Simulation summary

hexagonal Ti<sub>6</sub>CSb<sub>2</sub> (P-62m), B dopant on a C site, 1 in 6
functional: HSE06
substitution energy: -0.97 eV